1. diamond-cubic Ge, substitutional Mg dopant (Mg_Ge), at the measured lattice, charge -1, spin 1/2, about Cs symmetry, nucleus: Ge with 3 Ge at 2.42 to 2.44 Å and 1 Mg at 2.51 Å, 4.17 Å from the atom with the most spin, mean of 2 alike: r2SCAN on HSE06 geometries (remark: not fully relaxed; probably depends on the cell's size; sensitive to the k-mesh; the isotropic part lacks core polarization) a_iso(⁷³Ge) -5.69 MHz, anisotropic ⁷³Ge hyperfine coupling constant b (A∥ = a + 2b) -1.87 MHz